First-principles data

Si(100)-p(2×2) (clean, buckled dimers), surface Si atom (bonded to 3 Si, and to Si of the adsorbate; 0.3 Å below the adsorbate-free surface's top heavy atom) beside reacted SiH3Cl (split into SiH3 (on Si) and Cl (on Si)), surface coverage 0.85 nm⁻² by PBEsol ΔSCF on r2SCAN+rVV10 geometries (remark: its lab check passed, but had no case like this; other products may be lower) => core-level Si 2p3/2 binding energy (from the vacuum level of the adsorbate-free surface, calibrated to one measured line) 104.46 eV, core-level Si 2p3/2 binding-energy shift (relative to the substrate's own line) 0.12 eV